Calculations on W5Mo3Se8S16 (001) (space group C2, no. 5) (against: water) with HSE06, as a correction to r2SCAN+rVV10 (remark: the crystal distorts in a learned potential) yield an ionisation energy by HSE06 of 5.59 eV and an electron affinity by HSE06 of 3.80 eV. With HSE06, as a correction to r2SCAN+rVV10, we obtain for GaTi2VO8 (001) (space group Cmce, no. 64) (against: Si) an ionisation energy by HSE06 of 8.36 eV and an electron affinity by HSE06 of 5.93 eV.